Computed values

Calculations on Ag3Cu3Sn2 in Pm, No. 6 (-0.8% [001] uniaxial strain) with PBEsol yield a volume of 16 Å³ per atom.
With PBE, we obtain for Ti2SiCN2 in P3m1, No. 156 a volume of 9 Å³ per atom.